GGA-PBE run on GaP (R3m), cadmium incorporated on the gallium sublattice, under +1.6% of biaxial strain in the (111) plane, 1 in 16 finished: substitutional energy = 1.37 eV
PBE+D3(BJ) run on monoclinic GaTe (C2/m) finished: average electron effective mass = 0.13 m₀